Computed values

Bi2Sb4Se6Te3 in C2/m, sheet, 1 layer
functional: PBE+D3(BJ)
mean distance to the nearest neighbour: 2.870 Å
height between the outermost atoms: 7.330 Å
lattice constant a: 4.117 Å
lattice constant b: 21.44 Å

rock-salt vanadium(IV) carbide (001) surface in Fm-3m, 4.2 Å thin film
functional: PBE
mean distance to the nearest neighbour: 2.001 Å
distance between the film's outermost nuclei: 2.138 Å
shortest distance between two atoms: 2.001 Å

dicesium oxide (11-20) surface in R-3m, 6.4 Å thin film
functional: PBE
mean distance to the nearest neighbour: 2.645 Å
distance between the film's outermost nuclei: 4.470 Å
shortest distance between two atoms: 2.551 Å

chalcopyrite silver gallium disulfide (110) surface, 14.0 Å thin film
functional: r²SCAN
mean distance to the nearest neighbour: 2.319 Å
distance between the film's outermost nuclei: 13.23 Å
shortest distance between two atoms: 2.159 Å

elemental tantalum, film, in (111) orientation,, approximately 10 Å thick, with Fe on the outermost Ta sites
functional: PBE
mean distance to the nearest neighbour: 2.640 Å
height between the outermost atoms: 8.473 Å
distance from a replaced site to the nearest atom of the rest of the film: 2.347 Å

CdO, (10-10) film, about 12 Å thick, with Cu for the outermost Cd
functional: LDA
mean distance to the nearest neighbour: 2.024 Å
height between the outermost atoms: 9.384 Å
distance from a replaced site to the nearest atom of the rest of the film: 1.819 Å

calcium subnitride (11-20) surface in R-3m, 8.9 Å thin film
functional: PBEsol
mean distance to the nearest neighbour: 2.260 Å
distance between the film's outermost nuclei: 7.043 Å
shortest distance between two atoms: 2.180 Å

Fe2SeTe in P-6m2, (11-20) surface, 3.9 Å film
functional: PBEsol
mean distance to the nearest neighbour: 2.396 Å
distance between the film's outermost nuclei: 2.912 Å
shortest distance between two atoms: 2.347 Å

InSb, (100) film, about 12 Å thick, with P for the outermost Sb
functional: rVV10
mean distance to the nearest neighbour: 2.883 Å
height between the outermost atoms: 9.106 Å
distance from a replaced site to the nearest atom of the rest of the film: 2.768 Å

Hg$_2$Mg (100) surface in I4/mmm, 3.9 Å thin film
functional: PBE
mean distance to the nearest neighbour: 2.953 Å
distance between the film's outermost nuclei: 2.331 Å
shortest distance between two atoms: 2.953 Å

magnesium titanium trioxide (100) surface in C2/m, 6.3 Å thin film
functional: PBE
mean distance to the nearest neighbour: 1.876 Å
distance between the film's outermost nuclei: 6.253 Å
shortest distance between two atoms: 1.814 Å

IrGe (001) surface in Pnma, 9.4 Å thin film
functional: r²SCAN
mean distance to the nearest neighbour: 2.458 Å
distance between the film's outermost nuclei: 8.021 Å
shortest distance between two atoms: 2.430 Å

TiAsCl in P3m1, sheet, 2 layers
functional: PBE+D3(BJ)
mean distance to the nearest neighbour: 2.506 Å
height between the outermost atoms: 9.030 Å
mean spacing of the layers: 5.960 Å

elemental ruthenium (111) surface in Fm-3m, 19.8 Å thin film
functional: PBE
mean distance to the nearest neighbour: 2.656 Å
distance between the film's outermost nuclei: 17.44 Å
shortest distance between two atoms: 2.610 Å

chalcopyrite CGSe (110) surface in I-42d, 10.1 Å thin film
functional: PBE
mean distance to the nearest neighbour: 2.405 Å
distance between the film's outermost nuclei: 8.794 Å
shortest distance between two atoms: 2.343 Å

IrTiSi$_2$, film, in (100) orientation,, roughly 8 angstroms thick, using the ordered phase's crystallographic axes, outermost iridium atoms replaced by platinum
functional: PBEsol
mean distance to the nearest neighbour: 2.468 Å
height between the outermost atoms: 6.062 Å
distance from a replaced site to the nearest atom of the rest of the film: 2.476 Å